{"formula": "RuWV4", "sg": "Cmmm", "case": "under biaxial strain of -2% in the (001) plane", "xc": "MS-PBEl", "DOS near EF (about ±0.2 eV) [states/eV per atom]": 0.488}
{"formula": "IrCaN", "sg": "P42/mmc", "xc": "r²SCAN+SOC", "DOS near EF (about ±0.2 eV) [states/eV per atom]": 0.343}
{"formula": "InCu2Au3", "sg": "P-6m2", "xc": "HSE03", "remark": "doubtful", "DOS near EF (about ±0.2 eV) [states/eV per atom]": 0.237}
{"formula": "Zr3NbC2N2", "sg": "P-6m2", "xc": "r2SCAN", "DOS near EF (about ±0.2 eV) [states/eV per atom]": 0.356}
{"formula": "Hf2NbSe2Te4", "sg": "P3m1", "xc": "r2SCAN", "DOS near EF (about ±0.2 eV) [states/eV per atom]": 0.370}
{"formula": "Ga2SnPbSe2", "sg": "R3m", "xc": "LDA", "DOS near EF (about ±0.2 eV) [states/eV per atom]": 0.290}
{"formula": "V5Zn", "sg": "Cmmm", "xc": "SOGGA11", "DOS near EF (about ±0.2 eV) [states/eV per atom]": 1.311}
{"formula": "θ-TaN", "case": "under biaxial strain of +0.75% in the (10-10) plane", "xc": "r²SCAN+SOC", "DOS near EF (about ±0.2 eV) [states/eV per atom]": 0.025, "strain energy per atom [meV atom⁻¹]": 3.042, "mean in-plane normal stress in the tension-positive convention [GPa]": 5.993}